We ran r2SCAN on HSE06 geometries on a Pt–C defect pair (Pt_Si–Cᵢ) in Si (charge -1, spin 1/2, about Cs symmetry, nucleus: Si with 4 Si at 2.30 to 2.36 Å, 3.36 Å from the atom with the most spin, mean of 2 alike) (remark: the isotropic part lacks core polarization) and found that its Fermi-contact hyperfine coupling a for silicon-29 is -26.6 MHz and its A_dip(²⁹Si) (A∥ = A_iso + 2A_dip) is -3.47 MHz.